Computed values

| Compound | System | Functional | Remark | log₁₀(k/s⁻¹) at 200 °C | log₁₀(k/s⁻¹) at 300 °C | log₁₀(k/s⁻¹) at 400 °C |
|---|---|---|---|---|---|---|
| outward diffusion of fluorine at the Si/Ti-terminated C54-TiSi$_2$(131) surface | axes a < b < c, the most weakly bound atom of an adsorbed layer of 5.4 F atoms/nm² (4 per cell), with the others left on the surface, from its most stable site 2.15 to 4.3 Å deep to that up to 2.15 Å deep | rev-vdW-DF2 + harmonic transition-state theory | not checked against measurements; metastable, as a structure with a displaced host atom lies lower; the saddle leads to a state with a displaced host atom | 0.0 | 2.2 | 3.8 |